DFT results

| formula | symmetry | theory | result |
|---|---|---|---|
| hexagonal gadolinium disilicide | P6/mmm, no. 191 | r2SCAN | elastic shear modulus 39 GPa; Young's modulus 102 GPa |
| KNaCr2O4 | R-3m | r2SCAN+U | net magnetization 0.00 μ_B/atom |
| hexagonal GdV$_2$B$_6$ | P6/mmm, no. 191 | PBE | ρ$_{calc}$ 6.56 g/cm^3; E$_{hull}$ (compound itself excluded from the hull) 45 meV/atom; atomisation energy per atom 6.44 eV atom⁻¹; DOS at E$_F$ 0.30 per eV per atom |
| rhombohedral rubidium hexafluoroarsenate | R-3, no. 148 | PBE | calculated E$_g$ 5.49 eV |